{"compound": "triclinic titanium telluride Ti3Te5", "space_group": "P-1, triclinic", "system": "neutral missing Te atom (site 3 of 5), in the tellurium-rich limit, using a cell of 32 atoms", "method": "DFT-PBEsol", "formation energy [eV]": 3.02}
{"compound": "tetragonal calcium zinc silicide CaZn4Si3", "space_group": "P4/mmm, tetragonal", "system": "neutral native Ca interstitial, 32-site supercell, all Δμ = 0 relative to the elemental phases", "method": "DFT-r2SCAN", "formation energy [eV]": 1.06}
{"compound": "cubic titanium arsenide Ti4As3", "space_group": "I-43d, cubic", "system": "neutral As-on-Ti antisite defect, in the arsenic-rich limit, using a cell of 28 atoms", "method": "PET-OMat-S (machine-learned potential)", "formation energy [eV]": 0.91}
{"compound": "tetragonal lithium calcium nitride LiCaN", "space_group": "P4_2/mmc, tetragonal", "system": "neutral H in an interstitial position, 24-site supercell, all Δμ = 0 relative to the elemental phases", "method": "r²SCAN-L", "remark": "doubtful: it includes the strain energy of another functional's geometry", "formation energy [eV]": 0.12}
{"compound": "Nb4Pt5Ge5", "space_group": "P1", "system": "neutral Nb vacancy, 28-atom cell, from the pure elements", "method": "rVV10", "remark": "doubtful: it includes the strain energy of another functional's geometry", "formation energy [eV]": 2.33}
{"compound": "rhombohedral Mg-Ag-Al compound Mg3Ag4Al", "space_group": "R-3m, rhombohedral", "system": "neutral Mg-on-Al antisite defect, 32-site supercell, all Δμ = 0 relative to the elemental phases", "method": "PET-OMAD-S (machine-learned potential)", "formation energy [eV]": -0.16}
{"compound": "Ag10In3SnSb2", "space_group": "Pm", "system": "neutral Sb vacancy (next to 5 Ag, 2 In and 2 Sn), 32-atom cell, from the pure elements", "method": "PET-OMAD-S (machine-learned potential)", "formation energy [eV]": 0.68}
{"compound": "HfNb5C4", "space_group": "P-1", "system": "neutral Hf-on-Nb antisite (site 1 of 3), 30-atom cell, from the pure elements", "method": "DFT-HSE06", "remark": "doubtful: it includes the strain energy of another functional's geometry", "formation energy [eV]": -0.18}
{"compound": "Ta3MoAsP3", "space_group": "Amm2", "system": "neutral Ta vacancy (next to 2 As and 4 P), 24-atom cell, from the pure elements", "method": "DFT-HSE06", "remark": "doubtful: it includes the strain energy of another functional's geometry", "formation energy [eV]": 4.06}
{"compound": "trigonal RbGaSbH", "space_group": "P3m1, trigonal", "system": "neutral native Rb interstitial, 36-site supercell, all Δμ = 0 relative to the elemental phases", "method": "DFT-HSE06", "remark": "doubtful: it includes the strain energy of another functional's geometry", "formation energy [eV]": 2.59}
{"compound": "W3Mo3RuIr", "space_group": "R3", "system": "neutral Ru-on-Ir antisite, 32-atom cell, from the pure elements", "method": "PET-MAD-S 1.6 (machine-learned potential)", "formation energy [eV]": 0.61}
{"compound": "CaAg5", "space_group": "F-43m", "system": "neutral Ag vacancy (16-fold site), 24-atom cell, Ca-rich", "method": "DFT-HSE06", "remark": "doubtful: it includes the strain energy of another functional's geometry", "formation energy [eV]": 0.66}
{"compound": "orthorhombic Ir-Rh-Al compound Ir5RhAl6", "space_group": "Cmmm, orthorhombic", "system": "neutral N in an interstitial position, 36-site supercell, all Δμ = 0 relative to the elemental phases", "method": "DFT-PBEsol", "formation energy [eV]": 3.19}
{"compound": "tetragonal AlB4N5", "space_group": "I-4, tetragonal", "system": "neutral missing N atom (3-fold site), 30-site supercell, all Δμ = 0 relative to the elemental phases", "method": "DFT-PBEsol", "formation energy [eV]": 5.68}
{"compound": "orthorhombic Ir-Pt-Cu-Al compound IrPt2CuAl8", "space_group": "C222, orthorhombic", "system": "neutral Cu-on-Pt antisite defect (next to 8 Al and 2 Ir), 36-site supercell, all Δμ = 0 relative to the elemental phases", "method": "DFT (LDA)", "remark": "doubtful: it includes the strain energy of another functional's geometry", "formation energy [eV]": 1.29}
{"compound": "monoclinic zirconium titanium niobium nitride ZrTi4NbN6", "space_group": "P2/m, monoclinic", "system": "neutral missing N atom (site 2 of 4), 24-site supercell, all Δμ = 0 relative to the elemental phases", "method": "PET-OMat-S (machine-learned potential)", "formation energy [eV]": 2.42}